DFT results

Sc2Co3Al (P63/mmc) by r2SCAN -> reflectance (450 nm) 61 %, reflectance (550 nm) 56 %, reflectance (633 nm) 57 %, reflectance (650 nm) 58 %
orthorhombic HfPtZn$_2$ (Cmcm, No. 63) by r2SCAN -> reflectance (450 nm) 55 %, reflectance (550 nm) 50 %, reflectance (633 nm) 52 %, reflectance (650 nm) 53 %